Computed values

According to DFT (PBEsol), a (101) film of Rh5Al (about 11 Å thick ({331} on the underlying cubic axes), with Co for the outermost Rh) has a mean nearest-neighbour distance of 2.512 Å, a height difference Δz between the highest and lowest atoms of 9.289 Å and a substituent–host nearest-neighbor distance in the film of 2.448 Å.

According to HSE06 hybrid DFT, the cubic zirconium dodecaboride (001) surface (space group Fm-3m) (film thickness 3.7 Å) has a vacuum work function of 6.10 eV.

At the r²SCAN+SOC level, Sb substituting for Si in SrPt3Si2 (space group P6/mmm) (16.7% Sb) shows a N(E) within ~0.4 eV of EF of 0.450 states/eV per atom.

At the optB86b-vdW+SOC level, the (100) surface of PuIr2Si2 (space group P4/nmm) (4.1 Å film) (remark: not the ground state) shows a vacuum work function of 4.44 eV.

According to PET-OMAD-S (machine-learned potential), a neutral Ca vacancy in CaPtAuAl2 (space group P4/nmm) (30-atom cell, from the pure elements) has a formation energy of 3.12 eV.

At the HSEsol level, the monoclinic Ge2 Mo1 O6 (001) surface (space group C2/c) (film thickness 7.9 Å) (remark: doubtful: the run may have ended in a false, metastable or unconverged electronic or spin state) shows a calculated energy band gap of 0.00 eV.

According to HSE06 hybrid DFT, the neutral H self-interstitial (Hᵢ) in orthorhombic Co1 H3 Sc1 (space group Cmcm) (40 atoms per supercell, pure elements as reference) (remark: doubtful: it includes the strain energy of another functional's geometry) has a formation energy of -2.71 eV.

At the r2SCAN meta-GGA level, a neutral Ti-on-Ir antisite defect (Ti_Ir) (14-fold site) in tetragonal Al2 Fe1 Ir2 Pd1 Ti2 (space group P-4m2) (supercell size: 32 atoms) (remark: doubtful) shows a mean outward relaxation of the nearest neighbours around the defect of 0.027 Å and a displacement d_max of the most displaced host atom of 0.070 Å.

At the r2SCAN meta-GGA level, the tetragonal Pd5 Sc4 Y1 (101) surface (space group P4/mmm) (film thickness 6.5 Å) shows a surface energy of 1.61 J/m^2.

At the r2SCAN meta-GGA level, monoclinic Ag2 Ge1 Hg1 O2 Te2 (space group C2) shows a Voigt–Reuss–Hill shear modulus of 14.49 GPa, a modulus of elasticity (Hill average) of 40.16 GPa, a frequency of the highest optical mode at Γ in the computed cell of 701.2 cm^-1, a νH of 0.385, an aggregate compressional wave velocity VP of 3.242 km/s and a S-wave velocity of the polycrystalline material of 1.400 km/s.

According to DFT (PBEsol), tetragonal strontium selenate (space group I4₁/a) has a calculated energy band gap of 3.65 eV.

According to DFT (PBEsol), the neutral B interstitial (Bᵢ) in monoclinic Ag7 Cu2 (space group C2/m) (supercell size: 36 atoms) has a N(E) within ~0.4 eV of EF of 0.271 states/eV per atom.

At the TPSS level, the (100) surface of RbAgH2Br4 (space group I222) (9.2 Å film) (remark: doubtful: it includes the strain energy of another functional's geometry) shows a surface energy of 0.15 J/m^2.

At the DFT-LDA level, the triclinic copper tungstate (110) surface (film thickness 10.3 Å) (remark: not the ground state; doubtful) shows a vacuum work function of 6.70 eV.

According to DFT (PBEsol), hexagonal Ca1 Ge2 La1 Pd4 (space group P-6m2) (remark: without LO-TO splitting) has a maximum zone-center phonon frequency (no LO-TO splitting) of 209 cm^-1.

According to r2SCAN meta-GGA, Zr3Pt3Zn2Ga (space group Amm2) (remark: doubtful: the cell and its end members may not have kept one structure) has a mixing energy relative to ZrPtGa and ZrPtZn in the P-62m structure of -3.691 meV/atom.

At the EAM (force field) level, the rhombohedral Co4 Ni2 Pt1 (11-20) surface (space group R3m) (film thickness 5.1 Å) shows a surface energy of 2.29 J/m^2.

According to r2SCAN meta-GGA, a neutral missing Au atom (v_Au) in trigonal Ag1 Au1 (space group P-3m1) (supercell size: 36 atoms) (remark: doubtful) has a N(E) within ~0.4 eV of EF of 0.310 states/eV per atom.

At the HSE06 hybrid DFT level, the orthorhombic Bi2 Ti1 (010) surface (space group Fddd) (film thickness 10.1 Å) shows a vacuum work function of 4.21 eV.

According to revTPSS, orthorhombic Br1 F2 K1 Pb1 (space group Cmcm) (remark: doubtful: it includes the strain energy of another functional's geometry) has an E_form of -2.18 eV atom⁻¹.

At the r²SCAN+rVV10 level, the orthorhombic Au1 Sn1 (100) surface (space group Pnma) (film thickness 13.0 Å) shows a surface energy of 0.90 J/m^2.

At the DFT (PBEsol) level, a slab model of the (001) surface of Ag1 Fe2 Pd6 (~8 Å thick, indexed on the ordered crystal's axes, outermost Fe replaced by Ni) shows a N(E) within ~0.2 eV of EF of 1.450 states/eV per atom, a DOS spin polarization near EF of -58.96 % and a largest single-site spin moment (m_max) of 1.031 μB.

According to HSE06 hybrid DFT, tetragonal Nb6 Pd1 V1 (space group I4/mmm) has a calculated energy band gap of 0.00 eV.

At the r2SCAN meta-GGA level, Cr at the Cd position (Cr_Cd) in rhombohedral cadmium cyanamide (space group R-3m) (sublattice concentration 1/8) shows a net magnetic moment of the simulation cell (spin only) of 4 μB and a largest single-site spin moment (m_max) of 3.404 μB.